Simulation summary

- LuAuAl (P-62m): GGA-PBEsol formation energy -0.81 eV per atom
- TlSnI₃ (Cmcm, #63): r2SCAN+rVV10 density 5.93 g/cm³, energy above competing phases -5 meV/atom, cohesive energy 2.65 eV/atom
- MgCu₃Au₆ (P4/mmm, #123): r²SCAN shear modulus 26 GPa, Young's modulus 73 GPa
- matlockite PbClF: r2SCAN+rVV10 shear modulus 23 GPa, Young's modulus 61 GPa
- CsKSe (Pnma): GGA-PBE theoretical band gap 2.05 eV
- NaAgZr₂F₁₁ (C2/m, #12): r²SCAN formation energy -3.36 eV per atom
- CoPd3 (Pm-3m): GGA-PBE density 10.88 g/cm³, cohesive energy 3.99 eV/atom, states at Fermi level 1.61 per eV per atom
- tetragonal PtS: HSE06+D3 theoretical least direct gap 1.91 eV, density 10.49 g/cm³ [experimental value: band gap = 0.64 eV (thermal gap), density = 10.254 g/cm³ (cooperite, 298 K, X-ray diffraction)]
- MgF₂·3H₂O (C2/m, #12): r2SCAN+D3 density 1.89 g/cm³, energy above competing phases 34 meV/atom
- RbNbO2S (P4mm): r2SCAN+rVV10 bulk modulus 72 GPa
- V₆GaAl (Pm3̄, #200): GGA-PBE density 6.06 g/cm³, energy above competing phases 1 meV/atom, cohesive energy 4.95 eV/atom, states at Fermi level 1.94 per eV per atom
- KBaBi (P4/nmm, #129): r²SCAN net magnetic moment 0.00 μB per atom
- Na₇Fe₆O₁₃ (R3̄, #148): r2SCAN+U (remark: the magnetic order is undecided) net magnetic moment 0.42 μB per atom
- NdCu3Fe4O12 (Im-3): r2SCAN+U (remark: 4f moments left out) largest atomic moment 3.91 μB, magnetisation 0.00 T, lead of parallel spins over the best other order -192 meV per magnetic atom
- Na₂CoO₃ (Cmc2₁, #36): HSE theoretical band gap 3.01 eV
- MnI2 (R-3m): r2SCAN+rVV10 largest atomic moment 4.53 μB, magnetisation 0.00 T, lead of parallel spins over the best other order -5 meV per magnetic atom [experimental value: MnI2 (hexagonal, P-3m1): ordered moment = 4.6 μB (for Mn, neutron diffraction)]
- ScCo₃C (P6₃/mmc, #194): r²SCAN theoretical band gap 0.00 eV
- Sr₂Be₂SbAs₃ (Cm, #8): HSE theoretical band gap 0.22 eV
- CdMn₃S₄ (Cmmm, #65): r2SCAN, by a search for non-collinear orders net moment with spins free to turn 0.00 μB per formula unit
- NaCuO (P4/mmm, #123): r2SCAN+rVV10 shear modulus 41 GPa, Young's modulus 103 GPa
- SrCoTi2O6 (R3): r2SCAN+U formation energy -2.90 eV per atom
- zircon-type YAsO4 (I41/amd): GGA-PBE density 4.67 g/cm³, energy above competing phases -155 meV/atom, cohesive energy 5.65 eV/atom [experimental value: density = 4.85 g/cm³ (chernovite (zircon type))]
- LiOsO₃ (R32, #155): r²SCAN largest atomic moment 0.95 μB, magnetisation 0.00 T, lead of parallel spins over the best other order -176 meV per magnetic atom
- KAgO (Cmcm): r²SCAN formation energy -0.82 eV per atom
- Cu3Ru4O12 (P-1): r²SCAN bulk modulus 126 GPa
- Hf₅Ni₄Rh₂As₆ (Cm, #8): r²SCAN volume 17.7 Å³ per atom
- CuW₃TeI₅ (P1̄, #2): r2SCAN+rVV10 density 7.76 g/cm³, energy above competing phases 27 meV/atom, cohesive energy 4.07 eV/atom
- Si₂B₂O₇ (C2, #5): r²SCAN formation energy -2.78 eV per atom
- EuBCO (Ba₂EuCu₃O₇): r²SCAN largest atomic moment 6.02 μB, magnetisation 0.00 T, size of the spin polarisation at Fermi level 0.0 %, lead of parallel spins over the best other order -54 meV per magnetic atom
- FeOF (P2₁/c, #14): HSE theoretical band gap 4.17 eV
- SrCu₂FeO₄ (P4₂/mmc, #131): r2SCAN+U density 5.93 g/cm³, energy above competing phases 166 meV/atom, states at Fermi level 0.13 per eV per atom
- Ni2BeSi (Imma): r²SCAN theoretical band gap 0.00 eV